Calculated properties

compound  case  method  surface energy [J/m²]  expt.
fcc palladium (111) surface  20.5 Å film  EAM (force field)  1.22  Pd (fcc, Fm-3m): mean surface energy = 2.1 J/m²